Q: What does r²SCAN with HSE06 band edges give for a Na_Zn center in orthorhombic ordered Mg0.5Zn0.5O (space group Pmc21) (ordered alloy, at the chemical-potential limit that minimizes the defect formation energy, μ_Na = -1.72 eV and μ_Zn = -2.18 eV referenced to the elements) (remark: the host itself is unstable; the chemical potentials are unsure; not checked against measurements)?
A: The defect formation energy ΔHD,q (q = +1, EF = EV) is 2.64 eV, the defect formation energy ΔHD,q (q = -1, EF = EV) is 3.08 eV and the midgap formation energy is 1.14 eV.

Task: estimate the PBEsol ΔSCF on r²SCAN+rVV10 geometries result for an O atom (in ClMoO2; bonded to Mo; accepting an H bond from O) of the adsorbed product of the step O-H* + MoO2Cl2 → O-MoO2Cl* + HCl on TiO2(001) (anatase, hydroxylated, terminal OH at 4.7 nm⁻²) (adsorbed at a surface density of 0.78 × 10¹⁴ per cm²) (remark: its lab check passed, but had no case like this; the real surface's full reconstruction is left out; the product may have lower forms).
Answer: oxygen 1s core-electron binding energy shift (ΔCEBE) from the same level in the substrate 1.05 eV

Q: What does r²SCAN molecular dynamics give for the Sb primary knock-on atom (PKA) in cubic GaSb (space group F-43m) (T = 0 K, 144 atoms, CN = 4 (Ga), initial velocity along [0.17 -1 0.01], 48° off the PKA→bonded neighbor vector, impact parameter b = 1.8 Å to Ga 4.8 Å ahead)?
A: The maximum PKA displacement at a recoil energy of 17.2 eV is 5.77 Å, the maximum PKA displacement at a recoil energy of 18.8 eV is 6.15 Å and the maximum PKA displacement at a recoil energy of 20.6 eV is 6.57 Å.

Q: What does optB86b-vdW on r²SCAN geometries give for vanadium at an interstitial site in trigonal Nb2N (space group P-31m) (remark: not checked against measurements; it pushes an atom of N off its site)?
A: The solution energy of V relative to bulk V is 5.56 eV.

Task: estimate the r²SCAN on r²SCAN+rVV10 geometries result for a C atom (in C2H5Al; bonded to 3 H and C) of reacted AlEt3 (split into C2H5Al (on Ga and N) and 2 × C2H5 (on Ga)) on clean (10-10)-oriented GaN surface (adsorbed at a surface density of 1.01 × 10¹⁴ per cm²) (remark: other products may be lower).
Answer: Bader charge on C in the ground state -0.01 e, final-state Bader charge of C, including the core-hole charge -1.09 e and ΔN_Bader of the adsorbate (core-hole state minus ground state, overestimates charge transfer) 0.15

Q: What does harmonic transition-state theory on rev-vdW-DF2 give for the elementary step HI_ad → H_ad + I_ad on the Ru(0001) surface in the presence of 5.9 coadsorbed C2H5 per nm² (lateral cell area: 1.02 nm²) (remark: this method missed its lab check on clean surfaces' barriers; the barrier may be too low, as DFT didn't follow the whole path)?
A: The lg(k_fwd/s⁻¹) at 200 °C is 11.9, the lg(k_fwd/s⁻¹) at 300 °C is 11.9, the lg(k_fwd/s⁻¹) at 400 °C is 11.8, the log10 of the reverse rate coefficient in s⁻¹ per surface site at 300 °C, for unit coverages of the reacting species is -5.4 and the log10 of the probability of reaction per impinging gas molecule at 300 °C, provided the layer does not block it is -1.0.

Task: estimate the optB86b-vdW result for a 3-layer stack of BN in Ab Ca Ac stacking (sites lettered from the bottom, anions in capitals) (remark: not checked against measurements; this method probably binds layers somewhat too strongly).
Answer: interlayer binding energy Eb per interface 24.90 meV/Å^2

Q: What does RPBE//rev-vdW-DF2 give for (CH3)2NNH2* → CH3N(CH2)NH2* + H* on Mo(110) precovered with 3.6 PF3/nm² (lateral cell area: 1.12 nm²) (remark: any barrier to entering the layer is left out)?
A: The apparent activation energy relative to the gas-phase reactant is 0.02 eV.